Within r2SCAN + spin-orbit coupling, C5H4N2O5Pb [P2_1/c] is found to have a VB spin splitting of 0.00 meV, a valence-band spin-splitting coefficient α of 0.00 eV Å, a spin splitting of the conduction band of 0.00 meV and a conduction-band spin-splitting coefficient α of 0.00 eV Å.
BaZnCm2O5 [I4/mcm] was studied in DFT-r2SCAN, where its electron effective mass equals 1.30 mₑ.
Pt4Cu3Sb [I4/mmm] was studied in DFT-r2SCAN, where its PDOS(EF) of platinum 5d orbitals per eV per atom of Pt equals 0.28, its PDOS(EF) of copper 3d orbitals per eV per atom of Cu equals 0.15, its PDOS(EF) of antimony 5s orbitals per eV per atom of Sb equals 0.072 and its PDOS(EF) of antimony 5p orbitals per eV per atom of Sb equals 0.27.
Lu3O2F5 [Pnma] was studied in DFT-r2SCAN, where its electric field gradient Vzz at O equals -0.76 ×10²¹ V/m², its EFG asymmetry parameter η at the O site equals 0.28, its modulus of the oxygen nuclear quadrupole coupling e²Qq/h equals 0.471 MHz and its highest O NQR frequency equals 0.139 MHz.
Within r2SCAN+rVV10, Sr5MnS6 [C2/m] is found to have a mean atomic spin moment of manganese including its induced spin density of 5 Bohr magnetons.
Sc4NiBi2 [I4/mcm] was studied in DFT-r2SCAN, where its reflectance (λ = 450 nm) equals 43 %, its reflectance (λ = 550 nm) equals 43 %, its reflectance (λ = 633 nm) equals 44 % and its reflectance (λ = 650 nm) equals 45 %.
Within DFT-r2SCAN, AgGeSbO5 [C2/c] is found to have an electron occupation of the 5s subshell per antimony atom of 0.7, an occupied Sb 5s band center relative to the valence band maximum of -9.84 eV, an electron occupation of the 5p subshell per antimony atom of 1.1, an occupied Sb 5p band center relative to the valence band maximum of -6.41 eV, an electron occupation of the 2p subshell per oxygen atom of 5.1 and an occupied O 2p band center relative to the valence band maximum of -3.93 eV.
Within r2SCAN+rVV10, C6H8N4 [Pna2_1] is found to have an energy above the convex hull of 161 meV atom⁻¹, a cohesive energy (E_coh) of 4.74 eV per atom and a density ρ of 1.56 g/cm^3.